First-principles data

WC run on Ba2MnO6Ti in Fm-3m, lead dopant on a barium site, 1 in 8 (remark: not the ground state; doubtful: it includes the strain energy of another functional's geometry) finished: substitution energy = 4.41 eV
GGA-PBEsol run on AlBNP in I212121 finished: static dielectric constant = 19.4
GGA-PBEsol run on CoFe4Ni3 in Cmmm, platinum dopant on a nickel site (site 3 of 3), 16.7% Pt finished: density of states within about 0.4 eV of the Fermi level = 1.030 states/eV per atom, net spin moment of the cell = 26.8 μB, largest spin moment on one atom = 2.561 μB
GGA-PBE run on CeCuBi in F-43m finished: calculated band gap = 0.00 eV
PBEsol+D3 run on tetragonal γ-lithium aluminium oxide (001), 4.7 Å film finished: electron affinity = 2.59 eV
HSE06@PBE run on GaAs (gallium monoarsenide), (110) surface plane, 8.0 Å film finished: calculated band gap = 1.58 eV; vs measured: bulk GaAs (cubic, F-43m): band gap 1.4 eV (298 K)
GGA-PBE run on Al4CuRh (100) in I422, 9.1 Å film (remark: doubtful) finished: density of states within about 0.2 eV of the Fermi level = 0.396 states/eV per atom
GGA-PBE run on SnGeO4 in Pmn21, neutral Ge vacancy, 24-atom cell finished: net spin moment of the cell = 3.998 μB, largest spin moment on one atom = 0.728 μB
GGA-PBEsol run on Mn2Fe3 in C2/m, (001) surface, 13.3 Å film finished: calculated band gap = 0.00 eV
GGA-PBE run on ordered Hf0.5Zr0.5O2 (010) in P21/m, 7.2 Å film finished: ionization energy = 5.95 eV
SevenNet-l3i5 (machine-learned potential) run on CIn2O (11-20) in R3m, 7.4 Å film finished: surface energy = 0.98 J/m2
DFT-LDA run on α-platinic oxide in P-3m1, 2D sheet, 4 layers finished: cleavage energy = 0.24 J/m2